DFT results

Task: estimate the LDA result for Al3 Co1 Cu2 Sc2 Zr1 in No. 38 (remark: doubtful: it includes the strain energy of another functional's geometry).
Answer: formation enthalpy -0.5 eV atom⁻¹

Q: What does PET-OMAD-S (machine-learned potential) give for Ir4 Ru1 in No. 87?
A: The formation enthalpy is 0.0 eV atom⁻¹.

Q: What does MACE-MPA-0 (machine-learned potential) give for Co1 Ni1 P2 Sr1 in No. 119?
A: The formation enthalpy is -0.8 eV atom⁻¹.

Q: What does LDA give for Ni3AuInBi in P3m1 (remark: doubtful: it includes the strain energy of another functional's geometry)?
A: The formation enthalpy is 0.0 eV atom⁻¹.

Q: What does r²SCAN give for Ir4Cu3Pd in C222?
A: The formation enthalpy is 0.1 eV atom⁻¹.

Q: What does r²SCAN give for Hg1 Pb1 Se5 Sn3 in No. 8?
A: The formation enthalpy is -0.4 eV atom⁻¹.

Task: estimate the PET-OMat-S (machine-learned potential) result for Co1 Cu3 Ti4 in No. 107.
Answer: formation enthalpy -0.2 eV atom⁻¹

Q: What does r²SCAN give for Cu7 Pt5 in No. 12?
A: The formation enthalpy is -0.1 eV atom⁻¹.

Task: estimate the r²SCAN result for Hf6CuTe2 in P-62m.
Answer: formation enthalpy -0.4 eV atom⁻¹

Q: What does SevenNet-l3i5 (machine-learned potential) give for Ti3Nb2CN4 in C2/m?
A: The formation enthalpy is -1.3 eV atom⁻¹.

Task: estimate the WC result for Ga1 Ti3 in No. 221 (remark: doubtful: it includes the strain energy of another functional's geometry).
Answer: formation enthalpy -0.3 eV atom⁻¹

Task: estimate the rev-vdW-DF2 result for Ag2 F4 Ru1 S2 in No. 12.
Answer: formation enthalpy -1.0 eV atom⁻¹

Task: estimate the MACE-MPA-0 (machine-learned potential) result for Ba1 Si1 Sr1 in No. 62.
Answer: formation enthalpy -0.4 eV atom⁻¹

Q: What does PET-OMAD-S (machine-learned potential) give for ordered ZrIn$_{0.5}$Al$_{0.5}$ in No. 123?
A: The formation enthalpy is -0.4 eV atom⁻¹.

Q: What does HSE06 give for N4 Nb1 Ti1 Zr2 in No. 187 (remark: doubtful: it includes the strain energy of another functional's geometry)?
A: The formation enthalpy is -1.6 eV atom⁻¹.

Q: What does MS-PBEl give for Cu2 Hf2 Pd1 Sc1 Zn3 in No. 38 (remark: doubtful: it includes the strain energy of another functional's geometry)?
A: The formation enthalpy is -0.4 eV atom⁻¹.